First-principles data

A Co atom (in C12H10Co2O6; bonded to 4 C and Co, and to O of the surface) of reacted dicobalt hexacarbonyl tert-butylacetylene (rearranged) on hydroxylated monoclinic ZrO2(-111), with 4.5 bridging OH per nm² (coverage 0.75 per nm²) was studied in HSE06 ΔSCF on r²SCAN+rVV10 geometries (remark: its lab check passed, but had no case like this; its calibration, in a metal, may not carry over; other products may be lower; less sure for a transition metal in a compound), where its Co 2p3/2 binding energy (referenced to the vacuum level of the adsorbate-free surface, calibrated to one measured line) equals 786.14 eV.
A surface Co atom (bonded to 7 Si, and to Nb of the adsorbate; 0.6 Å below the adsorbate-free surface's top heavy atom; one of 3 alike) beside reacted NbCl5 (split into Cl3Nb (on Co and Si) and 2 × Cl (on Si)) on clean CoSi2(111) surface with Si–Co–Si trilayer termination (coverage 0.91 per nm²) was studied in PBEsol ΔSCF on r²SCAN+rVV10 geometries (remark: its lab check passed, but had no case like this; its calibration, in a metal, may not carry over; other products may be lower), where its BE(Co 2p3/2) relative to the Fermi edge with single-line experimental calibration equals 778.44 eV.